{"formula": "Pt(PF3)2(a) → Pt(PF3)(a) + PF3(a) on the platinum (111) surface", "xc": "RPBE//rev-vdW-DF2", "remark": "the barrier may be far too high, as the top wasn't joined to the reactant; no saddle, as the path falls straight to the products", "peak energy of the proposed reaction pathway with respect to the adsorbed reactant [eV]": 0.54}